Crystal, Space group, Functional, Remark, Result
Ag2Sb2O7, Fd-3m, r2SCAN, the magnetic order is undecided, largest atomic magnetic moment 0.68 μB; magnetization 0.14 T; magnitude of the spin polarization at the Fermi level 76 %; E(lowest non-FM order) − E(FM) -2 meV per magnetic atom
YAl3C3(10-11) surface, P6_3/mmc, r2SCAN, may be polar, surface energy per unit area 2.05 J m⁻²
NaLiSiB3, P6_3mc, r2SCAN, -, calculated bandgap energy 1.68 eV
Cu3Ga2Al9O18, P-1, "r2SCAN, without spin-orbit coupling, over all directions", -, effective mass of electrons 0.49 m_0